DFT results

- Ag1 Mg4 Sc1 (P4/mmm, #123): DFT-HSE06 softest optical mode frequency at q = 0 (negative if unstable) 83.49 cm^-1